Computed values

When S substituting for O (site 1 of 3) in USeO5 in P21/m (1 in 20) is calculated with HSE06+D3(BJ) (remark: doubtful: it includes the strain energy of another functional's geometry), the energy of substitution is 2.49 eV.
We ran SG4 on MgBe$_{7}$C$_{4}$ in P$\bar{4}$3m, #215 and found that its hole eff. mass (directional harmonic avg.) is 0.347 m_e, its Voigt–Reuss–Hill shear modulus is 147.6 GPa, its Young's modulus E in the Hill approximation is 349.6 GPa, its highest Gamma-point phonon wavenumber of the calculated cell is 888.2 1/cm, its mixing energy relative to Mg$_{2}$C and Be$_{2}$C in the Fm$\bar{3}$m structure is 176.4 meV atom⁻¹ and its Poisson's ratio (Voigt–Reuss–Hill average) is 0.184.